Simulation summary

NiAl7 (C2/m), neutral H interstitial, 32-atom cell / PBEsol / greatest distance moved by any host atom 0.311 angstrom
γ-HMnO2 (P21/c), Cl substituting for O (3-fold site), 1 in 16 / PBEsol (remark: doubtful: the moment doesn't fit the electron count, so bands are partly filled on this k-mesh) / total spin magnetic moment of the cell 0.831 μB / largest on-site spin moment 3.430 μB
LuScSi$_2$O$_7$ (C2, monoclinic), N$_{\mathrm{O}}$ (site 4 of 4), 1 in 21 / PBE / total spin magnetic moment of the cell 1 μB / largest on-site spin moment 0.497 μB
YB2C2 (P4/mbm) / PET-OMat-S (machine-learned potential) / heat of formation -0.50 eV atom⁻¹
HfLiGa(11$\bar{2}$0) (P$\bar{6}$m2, hexagonal), 8.8 Å film / PET-OMAD-S (machine-learned potential) / surface formation energy 1.33 J/m²
Hf$_2$VC$_3$ (Immm, orthorhombic) / r2SCAN / density of states within about 0.4 eV of the Fermi energy 0.320 states/eV per atom
rhombohedral Ba₃TiMoO₈ (R3m, #160) / PBEsol (remark: doubtful) / average distance from Ba to its 4 nearest neighbors 2.701 angstrom
hexagonal niobium disilicide(0001), 8.8 Å film / r2SCAN / workfunction 3.99 eV [measured: NbSi2 (P6222): work function = 4.19 eV (298 K)]